First-principles data

BaMo3Te3 [P63/m] by DFT (r2SCAN) => lattice constant a 9.658 Å, lattice constant c 4.599 Å, density 7.224 g/cm³, mean distance to the nearest neighbour 2.865 Å, mean distance from Ba to its 12 nearest neighbours 3.748 Å; vs experimental value: a = 9.41, c = 4.57 Å
Ca2Ir3RhP4 [C222], As substituting for P (site 1 of 3), 1 in 12 by DFT (r2SCAN) => lattice constant a 5.841 Å, lattice constant b 5.845 Å, lattice constant c 9.537 Å, mean distance from the doped site to its 4 nearest neighbours 2.416 Å, change in volume per atom 0.889 %
ordered Mg0.5Zn0.5O [#122], under +0.75% of biaxial strain in the (001) plane by DFT (PBEsol) => lattice constant a 4.576 Å, lattice constant c 9.089 Å
Pd2CuAl3 [#164] by DFT (PBEsol) => lattice constant a 4.262 Å, lattice constant c 5.231 Å
PdSe2 [#61], Pd-site Ir (IrPd), 1 in 8 by DFT (PBEsol) => lattice constant a 6.133 Å, lattice constant b 6.133 Å, lattice constant c 6.133 Å, mean distance from the doped site to its 6 nearest neighbours 2.492 Å, change in volume per atom -0.346 %
IrAl3 [#194], Ir-site Ta (TaIr), 25% Ta by DFT (r2SCAN) => lattice constant a 4.283 Å, lattice constant c 8.006 Å, mean distance from the doped site to its 11 nearest neighbours 2.756 Å, change in volume per atom 3.966 %
Ta3W4Cr [P4/mmm] by DFT (r2SCAN) => lattice constant a 3.175 Å, lattice constant c 12.72 Å, density 17.22 g/cm³, mean distance to the nearest neighbour 2.732 Å, shortest distance between two atoms 2.674 Å
HfZrNb2Si2 [I4mm], Bi substituting for Si (next to 4 Hf, 4 Nb and 1 Zr), 1 in 10 by DFT (r2SCAN) => lattice constant a 3.852 Å, lattice constant c 14.82 Å, mean distance from the doped site to its 9 nearest neighbours 2.910 Å, change in volume per atom 2.299 %